First-principles data

| Formula | Space group | Case | Functional | Remark | Result |
|---|---|---|---|---|---|
| trigonal CaMn2P2 | P-3m1 | +1.5% uniaxial strain along [0001] | DFT (r2SCAN) | without LO-TO splitting | highest Γ-point phonon frequency 350 cm^-1 |
| Zr5Co | P4/mmm | +1.5% shear strain between [100] and [001] | optB88-vdW | - | near-Fermi-level density of states (DOS, window half-width ≈ 0.2 eV) 1.143 states/eV per atom |